First-principles data

[DD-r2SCANH with spin-orbit coupling] 2H β-gallium monoselenide: excess of the least direct gap over the band gap by DD-r2SCANH = 0.00 eV
[r²SCAN] Ti₂Si₂O₇ in C2/m: net magnetic moment = 0.00 μB/atom
[r2SCAN+rVV10] CdSnBiAs in Cc: shear modulus = 19 GPa, Young's modulus = 49 GPa
[r²SCAN] diyttrium tritelluride (Y₂Te₃) in Fddd, (103) face: surface energy = 0.39 J/m2
[r²SCAN] Cu₆ZnAl₃(010) surface in P2₁/m: work function = 4.77 eV
[r²SCAN] stannite CZSiS(105) surface: surface energy = 0.60 J/m2
[r²SCAN] Ag₈Hg₃Ge₄WO₁₆(001) surface in P1 (remark: perhaps lowered by a distortion): surface energy = 0.18 J/m2
[r²SCAN] BiZr₄Te₃ in P-6m2: net magnetic moment = 0.00 μB/atom
[r²SCAN] Fe3Rh3Si2 in Pmmm: formation energy = -0.42 eV/atom
[r²SCAN] LiTi₂O₄ in C2/m: shear modulus = 68 GPa, Young's modulus = 179 GPa
[the study of a defect in HSE06 (with r2SCAN's lattice and size correction)] wurtzite carborundum, vanadium substituting for silicon: defect's donor level by HSE06, below the conduction-band bottom = 2.19 eV, defect's acceptor level by HSE06, above the valence-band top = 1.90 eV, defect's deepest level by HSE06, from the nearer band edge = 1.26 eV
[r²SCAN] potassium magnesium trichloride (KMgCl₃) in Pnma: bulk modulus = 35 GPa